{"compound": "HfW2(110)/ZrCoBi(110)", "method": "r2SCAN+rVV10", "remark": "this method failed a lab check: work of separation", "W_sep [J/m²]": 3.61}
{"compound": "lithium cobalt oxide (10-14)/cadmium telluride (110)", "method": "r2SCAN+rVV10", "W_sep [J/m²]": 0.375, "d_min (film–substrate) [angstrom]": 2.31, "dipole potential step across the interface [eV]": -0.189}
{"compound": "lithium chloride (100)/ScAlN2(010) [wurtzite (10-10)]", "method": "r2SCAN+rVV10", "W_sep [J/m²]": 0.939, "d_min (film–substrate) [angstrom]": 2.02, "dipole potential step across the interface [eV]": 0.361}
{"compound": "lithium bromide (110)/lanthanum zirconate (110)", "method": "r2SCAN+rVV10", "W_sep [J/m²]": 0.630, "d_min (film–substrate) [angstrom]": 1.82, "dipole potential step across the interface [eV]": 0.607}